DFT results

vacant O site with 2 additional H near the a-SiO2/a-InGaZnO4 interface (model #2), in the amorphous SiO2, 1.8 Å away from interface 2 by r2SCAN meta-GGA (remark: one site in one model; the passivant doesn't stay bonded at the defect; its depth differs with its charge; the same calculation in HSE06 missed its lab check) → transition level above valence band of amorphous InGaZnO4 (+4/+2) 1.41 eV
amorphous In-Ga-Zn oxide (In:Ga:Zn = 4:1:1), In atom (bonded to 6 O; 2.59 Å from the defect) at interstitial H (charge -1; as a hydroxyl; nearest metals In at 2.6 Å, In at 2.6 Å, Zn at 2.7 Å, In at 2.8 Å and In at 2.8 Å) by LAK on r2SCAN geometries (remark: such values missed their lab check, which had only other elements; a learned potential made the glass; metals trap two of the electrons, and in HSE06 such forms are almost never as stable as charge +1) → quadrupole coupling C_Q of ¹¹⁵In 159 MHz
silicon (Si), Ta interstitial defect, charge +2, spin 3/2, about Td symmetry, nucleus: Si with 4 Si at 2.35 to 2.36 Å, 9.73 Å from the atom with the most spin, mean of 12 alike by HSE06 hybrid DFT (remark: sensitive to the k-mesh) → net spin on the atom (in its Voronoi cell) 0.002 electrons, net p spin on the atom (in its PAW sphere) 0.001 electrons
Si36F8O68 model of FSG (SiOF) containing 7 atom % F, reaction Si-F + H2 → Si-H + HF of one molecule with one Si-F bond, at one 1.58 Å bond picked as typical, with the attacked Si bonded to F at 1.58, O at 1.61, O at 1.61 and O at 1.61 Å, and the leaving F to 1 Si, with the molecule beside it, before it reacts by r2SCAN+rVV10 (remark: the glass is a bond-switching model) → Bader charge of the attacked Si 3.28 e, Bader charge of the leaving F -0.84 e, Bader charge of the molecule's attacking H 0.00 e, Bader charge of the transferred H 0.01 e